Simulation summary

[r2SCAN+rVV10 with HSE06 band edges] Au2O3(010)/RbTmO2(10-14) stack (remark: 4f levels left out): valence band offset ΔEv (positive if lower in RbTmO2) = -0.256 eV, conduction band offset ΔEc (positive if lower in RbTmO2) = -2.87 eV
[r2SCAN+rVV10 with HSE06 band edges] Na3Sb(0001)/MgTiO3(0001) stack: valence band offset ΔEv (positive if lower in MgTiO3) = 4.04 eV, conduction band offset ΔEc (positive if lower in MgTiO3) = -0.338 eV
[r2SCAN+rVV10 with HSE06 band edges] Pnma LaFeO3(110) on P63mc BeO(0001)A: valence band offset ΔEv (positive if lower in BeO) = 4.52 eV, conduction band offset ΔEc (positive if lower in BeO) = -1.41 eV
[r2SCAN+rVV10 with HSE06 band edges] cubic CdS(100)/GaAs(100) stack, fit 2: valence band offset ΔEv (positive if lower in GaAs) = -1.19 eV, conduction band offset ΔEc (positive if lower in GaAs) = -0.389 eV
[r2SCAN+rVV10 with HSE06 band edges] Pnma CsPbBr3(010) on Pna21 CdP2(100): valence band offset ΔEv (positive if lower in CdP2) = -0.326 eV, conduction band offset ΔEc (positive if lower in CdP2) = -0.776 eV
[r2SCAN+rVV10 with HSE06 band edges] P4/nmm ThOS(001) on P63/mmc WSe2(0001): valence band offset ΔEv (positive if lower in WSe2) = -1.65 eV, conduction band offset ΔEc (positive if lower in WSe2) = -1.22 eV
[r2SCAN+rVV10 with HSE06 band edges] Bi2MoO6(120)/CuGaSe2(103) stack: valence band offset ΔEv (positive if lower in CuGaSe2) = -1.98 eV, conduction band offset ΔEc (positive if lower in CuGaSe2) = -0.297 eV
[r2SCAN+rVV10 with HSE06 band edges] Pa-3 RuTe2(100) on P42/mnm TiO2(100), fit 2: valence band offset ΔEv (positive if lower in TiO2) = 2.14 eV, conduction band offset ΔEc (positive if lower in TiO2) = -0.533 eV
[r2SCAN+rVV10 with HSE06 band edges] I-42d AgGaS2(110) on P41212 SiO2(101): valence band offset ΔEv (positive if lower in SiO2) = 3.06 eV, conduction band offset ΔEc (positive if lower in SiO2) = -2.23 eV
[r2SCAN+rVV10 with HSE06 band edges] ZrSe2(0001)/Ba3V2O8(0001) stack: valence band offset ΔEv (positive if lower in Ba3V2O8) = 0.327 eV, conduction band offset ΔEc (positive if lower in Ba3V2O8) = -4.17 eV
[r2SCAN+rVV10 with HSE06 band edges] HfO2(010) (Pbca)/SrCu2O2(100) stack: valence band offset ΔEv (positive if lower in SrCu2O2) = -1.60 eV, conduction band offset ΔEc (positive if lower in SrCu2O2) = 1.32 eV
[r2SCAN+rVV10 with HSE06 band edges] Sr3Ti2O7(001)/GaAs(100) stack: valence band offset ΔEv (positive if lower in GaAs) = -2.93 eV, conduction band offset ΔEc (positive if lower in GaAs) = -0.782 eV
[r2SCAN+rVV10 with HSE06 band edges] HfSe2(0001)/ε-GaSe(0001) stack: valence band offset ΔEv (positive if lower in GaSe) = -0.401 eV, conduction band offset ΔEc (positive if lower in GaSe) = -1.18 eV
[r2SCAN+rVV10 with HSE06 band edges] KDyS2(10-14)/Sb2Se3(100) stack, fit 2 (remark: 4f levels left out): valence band offset ΔEv (positive if lower in Sb2Se3) = -0.0431 eV, conduction band offset ΔEc (positive if lower in Sb2Se3) = 1.78 eV
[r2SCAN+rVV10 with HSE06 band edges] R-3m Bi2Te3(0001) on Pnma LaAsTe(001): valence band offset ΔEv (positive if lower in LaAsTe) = -0.761 eV, conduction band offset ΔEc (positive if lower in LaAsTe) = -0.954 eV
[r2SCAN+rVV10 with HSE06 band edges] P-4m2 CdZnTe2(100) [zincblende (110)] on Fmmm Cs2P3(111): valence band offset ΔEv (positive if lower in Cs2P3) = -0.562 eV, conduction band offset ΔEc (positive if lower in Cs2P3) = -0.421 eV
[r2SCAN+rVV10 with HSE06 band edges] P63/mmc Li3P(0001) on Fm-3m HfO2(111): valence band offset ΔEv (positive if lower in HfO2) = 4.31 eV, conduction band offset ΔEc (positive if lower in HfO2) = 0.164 eV
[r2SCAN+rVV10 with HSE06 band edges] RuSi(100)/AgGaTe2(101) stack: valence band offset ΔEv (positive if lower in AgGaTe2) = 0.328 eV, conduction band offset ΔEc (positive if lower in AgGaTe2) = -0.0342 eV
[r2SCAN+rVV10 with HSE06 band edges] BaHBr(001)/Si(100) stack, fit 2: valence band offset ΔEv (positive if lower in Si) = -1.84 eV, conduction band offset ΔEc (positive if lower in Si) = 1.13 eV
[r2SCAN+rVV10 with HSE06 band edges] OsAs2(001)/CuInS2(101) stack: valence band offset ΔEv (positive if lower in CuInS2) = 0.193 eV, conduction band offset ΔEc (positive if lower in CuInS2) = 0.259 eV
[r2SCAN+rVV10 with HSE06 band edges] MoSe2(0001)/Bi2GeTe4(0001) stack: valence band offset ΔEv (positive if lower in Bi2GeTe4) = -0.129 eV, conduction band offset ΔEc (positive if lower in Bi2GeTe4) = 0.929 eV
[r2SCAN+rVV10 with HSE06 band edges] F-43m BN(100) on Pbca PdSe2(001): valence band offset ΔEv (positive if lower in PdSe2) = -0.897 eV
[r2SCAN+rVV10 with HSE06 band edges] R-3m CaCN2(01-12) on P63/mmc Li3As(0001): valence band offset ΔEv (positive if lower in Li3As) = -2.25 eV, conduction band offset ΔEc (positive if lower in Li3As) = 1.52 eV
[r2SCAN+rVV10 with HSE06 band edges] I-42d CuGaS2(101) on Pnma SnSe(100): valence band offset ΔEv (positive if lower in SnSe) = -0.501 eV, conduction band offset ΔEc (positive if lower in SnSe) = 0.700 eV
[r2SCAN+rVV10 with HSE06 band edges] Ag2ZnSnS4(001)/Cu3VSe4(100) stack: valence band offset ΔEv (positive if lower in Cu3VSe4) = -0.252 eV, conduction band offset ΔEc (positive if lower in Cu3VSe4) = -0.624 eV
[r2SCAN+rVV10 with HSE06 band edges] AgGaS2(101)/cubic CdS(100) stack: valence band offset ΔEv (positive if lower in CdS) = 0.208 eV, conduction band offset ΔEc (positive if lower in CdS) = 0.369 eV
[r2SCAN+rVV10 with HSE06 band edges] P63/mmc BN(0001) on Cmce Bi2TeO6(111): valence band offset ΔEv (positive if lower in Bi2TeO6) = 1.26 eV, conduction band offset ΔEc (positive if lower in Bi2TeO6) = 3.81 eV
[r2SCAN+rVV10 with HSE06 band edges] F-43m TiNiSn(110) on Pm-3m BaSnO3(110): valence band offset ΔEv (positive if lower in BaSnO3) = 2.56 eV, conduction band offset ΔEc (positive if lower in BaSnO3) = 0.569 eV
[r2SCAN+rVV10 with HSE06 band edges] AlGaAs2(100) [zincblende (110)]/CaO(100) stack: valence band offset ΔEv (positive if lower in CaO) = 2.82 eV, conduction band offset ΔEc (positive if lower in CaO) = -0.738 eV
[r2SCAN+rVV10 with HSE06 band edges] KAgO(101)/SnO2(101) stack: valence band offset ΔEv (positive if lower in SnO2) = 1.82 eV, conduction band offset ΔEc (positive if lower in SnO2) = 1.92 eV
[r2SCAN+rVV10 with HSE06 band edges] Cs2PaF7(001)/RbAlF4(111) stack: valence band offset ΔEv (positive if lower in RbAlF4) = -0.314 eV, conduction band offset ΔEc (positive if lower in RbAlF4) = -4.12 eV
[r2SCAN+rVV10 with HSE06 band edges] ZnSiAs2(110)/KBr(100) stack: valence band offset ΔEv (positive if lower in KBr) = 2.29 eV, conduction band offset ΔEc (positive if lower in KBr) = -1.53 eV